At the r²SCAN level, the Cd$_{\mathrm{In}}$ defect in a sheet of InGeS$_3$ (1-in-8 replacement) shows a unit-cell parameter a of 6.329 Å, a vertical height h between the lowest and highest atoms of 3.444 Å, an average distance from the dopant site to its 6 nearest neighbors of 2.738 Å and a change in the in-plane area per atom of 0.214 %.
At the HSE06 level, the V$_{\mathrm{Se}}$[0] defect (site 4 of 5) in monoclinic NbW$_3$S$_3$Se$_5$ in Pm, #6 (24-atom simulation cell) (remark: doubtful: the average over energy may be far from the value at the Fermi level itself, and can even change the other way) shows an electronic density of states near the Fermi level (within about 0.4 eV) of 0.126 states/eV per atom.